Simulation summary

| Crystal | Symmetry | Theory | Enthalpy of formation [eV/atom] |
|---|---|---|---|
| orthorhombic MnCoSi | Pnma | PBEsol | -0.5 |